formula, system, theory, remark, isotropic ³⁵Cl hyperfine coupling a [MHz], axial ³⁵Cl hyperfine coupling b (A∥ = a + 2b) [MHz]
monoclinic zirconia, "Ga_{Zr}–Cl_{O} complex, charge +1, spin 1/2, on the O site with 3 Zr at a mean 2.09 Å, about C1 symmetry, nucleus: Cl with 1 Ga at 2.34 Å and 2 Zr at 2.50 to 2.62 Å, part of the defect, 2.87 Å from the atom with the most spin", DD-PBE0 on HSE06 geometries, this charge is never the stable one; the isotropic part lacks core polarization, 2.91, 3.66